MoCrSi2 (P21); DFT-LDA; density of states within about 0.2 eV of the Fermi level 0.892 states/eV per atom
C4NbTa2Ti (11-20) (R3m), 4.7 Å film; DFT (PBE); density of states within about 0.2 eV of the Fermi level 0.637 states/eV per atom
CNNbTa (R3m); DFT (PBEsol); density of states within about 0.2 eV of the Fermi level 0.294 states/eV per atom; mean Fermi velocity 7.786 10⁵ m/s
CoMnTi2 (110) (P4/mmm), 8.4 Å film; DFT (PBE); density of states within about 0.2 eV of the Fermi level 0.826 states/eV per atom; spin polarisation near the Fermi level -37.31 %; largest spin moment on one atom 2.083 μB
AuCu2Sn (010) (Cmcm), 9.6 Å film; DFT (PBEsol) (remark: doubtful); density of states within about 0.2 eV of the Fermi level 0.370 states/eV per atom
CrMnB8 (C2/m); r2SCAN+rVV10; density of states within about 0.2 eV of the Fermi level 0.141 states/eV per atom
C2TaV, thin film exposing the (11-20) face, about 9 Å thick ({110} on the underlying cubic axes), with Mo for the outermost V; WC; density of states within about 0.2 eV of the Fermi level 0.459 states/eV per atom
Tl3InGa2C3 (P-62m), (10-10) surface, 10.7 Å film; DFT (PBEsol); density of states within about 0.2 eV of the Fermi level 0.207 states/eV per atom
BiSe4V (P2/m); PBE+D3(BJ) (remark: doubtful: the cell's symmetry or starting geometry may have kept it from a lower structure); density of states within about 0.2 eV of the Fermi level 0.534 states/eV per atom; spin polarisation near the Fermi level 46.08 %; largest spin moment on one atom 0.650 μB
Se4SnTi (P2/m); PBE+D3(BJ); density of states within about 0.2 eV of the Fermi level 0.295 states/eV per atom
Nb2CN (P3m1); DFT (PBE); density of states within about 0.2 eV of the Fermi level 0.698 states/eV per atom
3C-metallic silver (110), 4.2 Å film; revPBE (remark: doubtful); density of states within about 0.2 eV of the Fermi level 0.309 states/eV per atom